GGA-PBE gives Mg3Sn2PbS3Se3 (space group #8) an average nearest-neighbor distance around Pb (CN = 6) of 3.015 angstrom and an average nearest-neighbor distance around Sn (CN = 6) of 2.989 angstrom.

GGA-PBE predicts that Cs2SnPbCl3Br3 (space group Pm) has an average nearest-neighbor distance around Pb (CN = 6) of 2.963 angstrom and an average nearest-neighbor distance around Sn (CN = 6) of 2.922 angstrom.